DFT results

Within GGA-PBEsol, the close-packed A-step edge (square microfacet) on the (111) face of Co (cobalt) in #225 (no reconstruction, monolayer-high, from the (335) vicinal surface with 7.8 Å wide terraces) (remark: such dipoles came out smaller than the few measured ones) is found to have a step dipole moment per repeat unit (positive when it reduces the work function) of 0.223 D.

Within TASK on r²SCAN geometries, InP (F-43m) with B on 3.12% of the In sites (6.1×10²⁰ cm⁻³) (periodic array of neutral dopants, at the undoped r2SCAN+rVV10 lattice, no spin-orbit coupling) (remark: not checked against measurements) is found to have a doping-induced valence band edge shift (aligned at the host cores) of 0.001 eV, an unfolded spectral weight of the valence band maximum of 95 %, an atom-projected weight of B at the valence band edge EV of 0.3 %, a host-core-aligned shift of the conduction band minimum (CBM) with doping of -0.226 eV, a spectral weight retained by the conduction band edge of 79 % and a B share of the CB edge of 3.9 %.

Within RPBE, an ordered alloy with Be substituting for 1 of 16 W atoms in W (tungsten) in #229 (neutral W15Be supercell, space group Pm-3m, uniaxial tension along [100], transverse stresses relaxed) (remark: not checked against measurements; earlier instabilities weren't tested) is found to have a tensile σ_ideal (first true-stress peak) of 22.9 GPa, a nominal tensile strain at the stress maximum of 12.5 % and a solute-induced relative change in the host's ideal strength in tension of -16.3 %.

Within HSE, a nitrogen antisite on the boron site paired with a boron vacancy (N_B–V_B) in h-boron nitride in #194 (at the measured lattice, charge 0, spin 1/2, about Cs symmetry, nucleus: B with 3 N at 1.39 to 1.47 Å, 1.39 Å from the atom with the most spin) (remark: in a test radical the isotropic part was over 25% off the all-electron value) is found to have a smallest-magnitude ¹¹B A-tensor principal component of -2.07 MHz, a middle ¹¹B hyperfine tensor eigenvalue (ordered by magnitude) of -11.3 MHz, a principal ¹¹B hyperfine coupling constant with the largest absolute value of -15.2 MHz and a core polarisation term of the ¹¹B isotropic HFCC of 1.77 MHz.

Mg in bcc Mo at the Σ = 3 symmetric tilt boundary, GB plane (111), rotation axis [1-10] (Mo substitutional site, 2.9 Å off the boundary plane, 1 solute/0.69 nm²) was studied in r²SCAN (remark: this method missed its lab check), where its segregation energy ΔE_seg from a bulk Mo substitutional site (negative if bound) equals 0.16 eV.

Within r²SCAN ΔSCF on r²SCAN+rVV10 geometries, an O atom (bonded to C and Si, and to Hf of the surface; one of 2 alike) of intact adsorbed Si(OEt)4 on fluorinated monoclinic HfO2(-111), with 18.3 F per nm² (coverage 0.76 per nm²) (remark: not checked against measurements; the surface is metastable, as it has a lower form; a bond of the surface opens) is found to have an O 1s core-level shift relative to O bonded to C and Si in gas-phase TEOS of 2.42 eV, an initial-state part of the O 1s shift (relative to O bonded to C and Si in gaseous Si(OEt)4) of 3.55 eV and a final-state (screening) part of the O 1s shift (relative to O bonded to C and Si in gaseous Si(OEt)4) of -1.13 eV.

CH2C(C)NH2(ads) → CHC(C)NH2(ads) + H(ads) on CoSi2(110) with mixed Co/Si termination was studied in harmonic transition-state theory on r²SCAN+rVV10//rev-vdW-DF2 (remark: the same calculation in rev-vdW-DF2 missed its lab check on barriers), where its log10 k_fwd (s⁻¹) at 200 °C equals 9.2, its log10 k_fwd (s⁻¹) at 300 °C equals 10.1, its log10 k_fwd (s⁻¹) at 400 °C equals 10.7 and its log10 of the reverse reaction rate per site in s⁻¹ at unit coverages and 300 °C equals 9.3.

Within r²SCAN on HSE06 geometries, Ni on Ti's site in anatase TiO2 in I41/amd (charge -2, spin 1, about D2d symmetry, nucleus: O with 2 Ti at 1.83 to 1.91 Å and 1 Ni at 2.01 Å, 2.01 Å from the atom with the most spin, mean of 4 alike) (remark: in a test radical the isotropic part was over 25% off the all-electron value) is found to have an a_iso(¹⁷O) of -24.3 MHz and a uniaxial hyperfine constant b of the oxygen-17 nucleus (A∥ = a + 2b) of -3.33 MHz.

Within rev-vdW-DF2, an ordered monolayer of the thiol C4H10S (R-SH → RS* + H*, R = butyl, H* on a surface anion) on bare (001) surface of the monoclinic polymorph of ZrO2 (Γ = 2.48 molecules nm⁻², 2/cell) (remark: not checked against measurements; the surface may rebuild to a lower form) is found to have a ΔE_rxn per molecule (vs uncoated surface + gas, negative if favourable) of -1.79 eV and a reaction energy per unit area relative to the uncoated surface and gas-phase molecules (negative = favorable) of -4.5 eV/nm².

Within rev-vdW-DF2, the reaction Hf(CH3O)(MeCp)2(CH3)(NH2)* → Hf(CH3O)(MeCp)2(NH2)* + CH3* on Hf/N-terminated HfN(100) (remark: this method puts whole depositions too far uphill) is found to have a ΔE_rxn (species adsorbed separately) of -1.14 eV.

Within HSE, interstitial H atom in the vicinity of the a-Al2O3/a-Si3N4 interface (host a-Si3N4, depth from interface 2: 2.3 Å, bonded neighbors: 1 N at q = +1, 1 Al and 1 Si at q = -1) (remark: one site in one model) is found to have a net spin moment, q = +1 of 0.00 μ_B, a shortest bond length of the H atom, to N, charge state +1 of 1.023 Å and a net atomic charge on the H atom from IAO population analysis, charge state +1 of 0.32 e.

Within HISS, germanium replacing gallium paired with manganese replacing gallium (Ge_Ga–Mn_Ga) in GaN (gallium nitride) (spin magnetic moments of 4 and 5 μB in charge states +1 and 0, respectively) (remark: such values missed their lab check) is found to have an E(q = +1, Req of q = 0) − E(q = +1, Req of q = +1) of 0.70 eV, a S (q = +1, from the q = 0 geometry) of 11, an energy of the effective phonon mode at charge +1, 1D configuration coordinate for the +1/0 transition of 57 meV, an E(q = 0, Req of q = +1) − E(q = 0, Req of q = 0) of 0.81 eV, a S (q = 0, from the q = +1 geometry) of 14 and an energy of the effective phonon mode at charge 0, 1D configuration coordinate for the +1/0 transition of 56 meV.